## ZrGeTe3Se [Cmc21]
r²SCAN+rVV10 results
average QTAIM atomic volume of Zr: 14.4 Å3
average QTAIM atomic volume of Ge: 19.8 Å3
average QTAIM atomic volume of Te: 35.9 Å3
average QTAIM atomic volume of Se: 32.0 Å3